potassium vanadium molybdenum selenide (KVMo2Se6) (P-62m, no. 189), temperature: 300; Boltzmann equation in r²SCAN; r2SCAN direction-averaged lattice thermal conductivity κL at room temperature: 6.2 W/m-K; smallest eigenvalue of the κL tensor at room temperature (r2SCAN-BTE): 0.58 W/m-K; r2SCAN Boltzmann-transport lattice thermal conductivity anisotropy (highest/lowest direction) at room temperature: 15.33; average relative linewidth ⟨Γ/ω⟩ at room temperature from the r2SCAN phonon Boltzmann equation: 1.00 %; Wigner coherence term as a fraction of the total lattice thermal conductivity at room temperature (r2SCAN, Boltzmann transport): 1.97 %
I2 Pd2 Se1 (P4_12_12, no. 92), temperature: 300; Boltzmann equation in r²SCAN; r2SCAN direction-averaged lattice thermal conductivity κL at room temperature: 0.66 W/m-K; smallest eigenvalue of the κL tensor at room temperature (r2SCAN-BTE): 0.63 W/m-K; r2SCAN Boltzmann-transport lattice thermal conductivity anisotropy (highest/lowest direction) at room temperature: 1.14; average relative linewidth ⟨Γ/ω⟩ at room temperature from the r2SCAN phonon Boltzmann equation: 4.39 %; Wigner coherence term as a fraction of the total lattice thermal conductivity at room temperature (r2SCAN, Boltzmann transport): 21.30 %
zinc cobalt sulfide (Zn4CoS5) (I-4, no. 82), temperature: 300; Boltzmann equation in r²SCAN (remark: without scattering by spins); r2SCAN direction-averaged lattice thermal conductivity κL at room temperature: 36.0 W/m-K; smallest eigenvalue of the κL tensor at room temperature (r2SCAN-BTE): 34.78 W/m-K; r2SCAN Boltzmann-transport lattice thermal conductivity anisotropy (highest/lowest direction) at room temperature: 1.05
wurtzite GaN (P63mc), temperature: 300; Boltzmann equation in r²SCAN; r2SCAN direction-averaged lattice thermal conductivity κL at room temperature: 230.4 W/m-K; smallest eigenvalue of the κL tensor at room temperature (r2SCAN-BTE): 229.64 W/m-K; r2SCAN Boltzmann-transport lattice thermal conductivity anisotropy (highest/lowest direction) at room temperature: 1.01; average relative linewidth ⟨Γ/ω⟩ at room temperature from the r2SCAN phonon Boltzmann equation: 0.17 %; Wigner coherence term as a fraction of the total lattice thermal conductivity at room temperature (r2SCAN, Boltzmann transport): 0.02 % [expt.: thermal conductivity = 2.4 W/(cm K)]
Al1 Mg1 P3 Si1 (Cc, no. 9), temperature: 300; Boltzmann equation in r²SCAN; r2SCAN direction-averaged lattice thermal conductivity κL at room temperature: 29.0 W/m-K; smallest eigenvalue of the κL tensor at room temperature (r2SCAN-BTE): 28.01 W/m-K; r2SCAN Boltzmann-transport lattice thermal conductivity anisotropy (highest/lowest direction) at room temperature: 1.10; average relative linewidth ⟨Γ/ω⟩ at room temperature from the r2SCAN phonon Boltzmann equation: 0.48 %; Wigner coherence term as a fraction of the total lattice thermal conductivity at room temperature (r2SCAN, Boltzmann transport): 0.94 %
dysprosium tantalum sulfide (DyTa3S6) (P6_322, no. 182), temperature: 300; Boltzmann equation in r²SCAN; r2SCAN direction-averaged lattice thermal conductivity κL at room temperature: 11.2 W/m-K; smallest eigenvalue of the κL tensor at room temperature (r2SCAN-BTE): 5.38 W/m-K; r2SCAN Boltzmann-transport lattice thermal conductivity anisotropy (highest/lowest direction) at room temperature: 2.63; average relative linewidth ⟨Γ/ω⟩ at room temperature from the r2SCAN phonon Boltzmann equation: 0.31 %; Wigner coherence term as a fraction of the total lattice thermal conductivity at room temperature (r2SCAN, Boltzmann transport): 1.16 %
aluminum tungsten oxide (AlWO4) (C2/m, no. 12), temperature: 300; Boltzmann equation in r²SCAN; r2SCAN direction-averaged lattice thermal conductivity κL at room temperature: 33.9 W/m-K; smallest eigenvalue of the κL tensor at room temperature (r2SCAN-BTE): 19.58 W/m-K; r2SCAN Boltzmann-transport lattice thermal conductivity anisotropy (highest/lowest direction) at room temperature: 2.41; average relative linewidth ⟨Γ/ω⟩ at room temperature from the r2SCAN phonon Boltzmann equation: 0.87 %; Wigner coherence term as a fraction of the total lattice thermal conductivity at room temperature (r2SCAN, Boltzmann transport): 1.39 %
CeCmO4 (I41/amd), temperature: 300; Boltzmann equation in r²SCAN (remark: without scattering by spins); r2SCAN direction-averaged lattice thermal conductivity κL at room temperature: 10.2 W/m-K; smallest eigenvalue of the κL tensor at room temperature (r2SCAN-BTE): 10.03 W/m-K; r2SCAN Boltzmann-transport lattice thermal conductivity anisotropy (highest/lowest direction) at room temperature: 1.05